MgSnBr6 (space group P312) by PBEsol+D3(BJ) → calculated bandgap energy 0.3 eV
wurtzite AlN (space group P63mc), +1.12% shear strain between [11-20] and [1-100] by DFT-LDA → calculated bandgap energy 4.3 eV [experiment: unstrained AlN (2H, P63mc): band gap 6.2 eV (300 K)]
IrMn<sub>3</sub>Ag<sub>2</sub> (space group No. 6), -3% equibiaxial strain in (001) by DFT-LDA → calculated bandgap energy 0.0 eV
PdNi2InSb (space group P3m1), +3% biaxial strain in the (0001) plane by HSE06 hybrid DFT → calculated bandgap energy 0.0 eV
AlPb2TaO6 (space group Fm-3m) by r2SCAN meta-GGA → calculated bandgap energy 3.2 eV
PdSn<sub>4</sub> (space group No. 68), ε_[100] = +2%, uniaxial by WC → calculated bandgap energy 0.0 eV
Cu2ScAlSe4 (space group I-42m) by HSE06 hybrid DFT → calculated bandgap energy 2.3 eV
ZnIn<sub>3</sub>AsTe<sub>4</sub> (space group No. 1), 50% unlike-species pairs, P1 ordering by evGW0@r²SCAN → calculated bandgap energy 1.5 eV
FeIr<sub>4</sub>Cd<sub>3</sub> (space group No. 123) by HSE06 hybrid DFT → calculated bandgap energy 0.0 eV
C<sub>9</sub>H<sub>11</sub>NO<sub>3</sub> (space group No. 1) by HSE06+D3 → calculated bandgap energy 4.7 eV
Zn<sub>2</sub>VSe<sub>4</sub> (space group No. 82), +2.4% equibiaxial strain in (001) by MGGAC → calculated bandgap energy 0.0 eV
SiO<sub>2</sub> (space group No. 19), +2% equibiaxial strain in (010) by DFT (PBEsol) → calculated bandgap energy 5.5 eV [experiment: unstrained SiO2 (quartz, P3121): band gap 9.0 eV (approximate)]
Sc<sub>2</sub>BiSbO<sub>8</sub> (space group No. 65) by r²SCAN+rVV10 → calculated bandgap energy 0.9 eV
Si7Ge2Sn5 (space group R3m), at 4 GPa by DFT (PBEsol) → calculated bandgap energy 0.0 eV
Gd<sub>2</sub>CuPtAl<sub>8</sub>Ge<sub>4</sub> (space group No. 12) by HSE06 hybrid DFT → calculated bandgap energy 0.0 eV
SrCuCrS<sub>3</sub> (space group No. 63), FM configuration by SCAN0 → calculated bandgap energy 2.2 eV